According to LDA, a P dopant on a N site in TaMoN (space group P4/nmm, No. 129) (1 in every 8 substituted) has a density of states N(E) averaged over approximately E_F ± 0.4 eV of 0.283 states/eV per atom.
At the RPBE level, the (100) surface plane of NaAlGe (space group P4/nmm, No. 129) (10.5 Å thick film) shows a vacuum work function of 3.41 eV.
According to PET-OMAD-S (machine-learned potential), the (110) surface plane of pyrite-type cobalt ditelluride (4.4 Å thick film) has a specific surface energy of 0.76 J m-2.
At the PET-OMat-S+D3(BJ) (machine-learned potential) level, a neutral Al-on-Y antisite defect in YScAlN3 (space group P3m1, No. 156) (24-atom cell, μ_i = μ_i(pure element)) shows a defect formation energy of 1.52 eV.
At the GGA-PBE level, a Se dopant on an As site (site 3 of 5) in Ga3Al3As5Sb (space group P3m1, No. 156) (1 in every 15 substituted) (remark: doubtful) shows a total spin magnetic moment of the cell of 0.293 μB and a maximum local spin moment of 0.021 μB.
At the LDA level, WAs (space group P63mc, No. 186) (remark: doubtful: it includes the strain energy of another functional's geometry) shows a ΔH_f of 0.43 eV atom⁻¹.
According to GGA-PBEsol, the (110) surface plane of rock-salt indium monotelluride (4.4 Å thick film) (remark: doubtful) has a specific surface energy of 0.33 J m-2.
According to LDA, the (100) surface plane of SrPd2As2 (space group I4/mmm, No. 139) (8.7 Å thick film) has a density of states N(E) averaged over approximately E_F ± 0.2 eV of 0.408 states/eV per atom.
At the r²SCAN level, the (11-20) surface of CuPt-ordered Ga2PAs (space group R3m) (5.9 Å film) shows an E_vac − E_CBM of 4.85 eV.
At the GGA-PBEsol level, Lu4Pt2CoNiSb4 (space group R3m, No. 160) (remark: doubtful: the cell and its end members may not have kept one structure) shows a formation energy referenced to the R3m phases of Lu2PtNiSb2 and Lu2PtCoSb2 of -2.194 meV/atom.
At the TPSS level, a neutral Sn vacancy in SnGe3 (space group R3m) (28-atom cell, Sn-rich) (remark: doubtful: it includes the strain energy of another functional's geometry) shows a defect formation energy of 1.41 eV.
According to rev-vdW-DF2, the (11-20) surface plane of AlVC2 (space group P3m1, No. 156) (8.5 Å thick film) has an ionization energy of 4.46 eV.
At the PBEsol0 level, a neutral Si-site vacancy (4-fold site) in OsSi (osmium monosilicide) (space group R3, No. 146) (32-atom supercell at +1% (111) epitaxial strain) (remark: doubtful) shows a total spin magnetic moment of the cell of 0.250 μB and a maximum local spin moment of 0.129 μB.
At the PBE+D3(BJ) level, a sheet of Sn4Se5S3 (space group Cm, No. 8) (1-layer) (remark: doubtful) shows an ionization energy of 6.13 eV.
According to LDA, the (110) surface plane of Fe2CoNi (space group Pmmm, No. 47) (5.9 Å thick film) has a density of states N(E) averaged over approximately E_F ± 0.2 eV of 1.471 states/eV per atom, a spin polarisation of the electronic states near the Fermi level of -14.07 % and a maximum local spin moment of 2.320 μB.
According to PET-MAD-S 1.6+D3(BJ) (machine-learned potential), Ga4AlP5 (space group R3m, No. 160) (remark: without LO-TO splitting) has a highest Γ-point phonon frequency of 464 1/cm.